Task: estimate the r2SCAN meta-GGA result for an H on metal at an O vacancy holding one H (charge -1; with two electrons trapped on metals) in amorphous-phase InGaZnO4 (remark: such values missed their lab check, which had only other elements; a learned potential made the glass; some sites may ionize in a larger cell; some sites aren't minima in HSE06; some sites include a lasting rearrangement of the glass; most sites are probably less stable than at charge +1).
Answer: size of the quadrupole coupling C_Q of ²H (mean over the 7 sites where it's bonded to 2 In) 0.062 MHz, size of the quadrupole coupling C_Q of ²H (mean over the 6 sites where it's bonded to 1 In and 1 Ga) 0.073 MHz, size of the quadrupole coupling C_Q of ²H (mean over the 9 sites where it's bonded to 1 In and 1 Zn) 0.058 MHz and size of the quadrupole coupling C_Q of ²H (mean over the 4 sites where it's bonded to 2 Zn) 0.060 MHz

Q: What does rev-vdW-DF2//r²SCAN+rVV10 give for the reaction butanal → C4H7O* + H* (by C-H scission) on bare (0001) face of ruthenium (in-plane cell area 1.01 nm²) (remark: not checked against measurements)?
A: The reaction energy (from the separated reactants to the adsorbed products, with the surface annealed) is -1.88 eV.

Task: estimate the transition-state theory on rev-vdW-DF2//r²SCAN+rVV10 result for the reaction O-BCl2* + H2O + H2O → O-BCl(OH)* + HCl + H2O (co-reactant's ligand exchange; following O-H* + BCl3 → O-BCl2* + HCl; the grafted B is bonded to one O of the surface) on silanol-terminated SiO2(101) in the α-cristobalite structure, αOH = 4.9 OH/nm² (single silanols only) (in-plane supercell area 1.63 nm²) (remark: r2SCAN+rVV10 missed its lab check on barriers; the products lie above the transition state).
Answer: log10 of the rate constant of crossing the barrier in s⁻¹ (from the adsorbed state, 100 °C) 9.9, log10 of the rate constant of crossing the barrier in s⁻¹ (from the adsorbed state, 200 °C) 10.5, log10 of the rate constant of crossing the barrier in s⁻¹ (from the adsorbed state, 300 °C) 11.0 and log10 of the rate constant of crossing the barrier in s⁻¹ (from the adsorbed state, 400 °C) 11.2

Q: What does r²SCAN+rVV10 give for a free-standing (100) film of 4 cation layers cut from tetragonal (P42/nmc) HfO2 (indexed on a 3.6 × 3.6 × 5.2 Å cell, bare) (remark: not checked against measurements)?
A: The energy of the crystal that it was cut from relative to the bulk monoclinic (P21/c) phase is 127.8 meV per cation.

Task: estimate the r²SCAN+rVV10 result for a C atom (in C7H6O; bonded to H and 2 C; one of 5 alike) of reacted benzaldehyde (inserted into a surface Si-Si bond) on Cl-covered Si(100)-p(2×1) with all dimers doubly occupied (one Cl per dimer Si) (coverage = 0.85/nm2) (remark: other products may be lower).
Answer: bond length C-H 1.08 Å, bond length C-C 1.39 Å and height above the adsorbate-free surface's top heavy atom 2.8 Å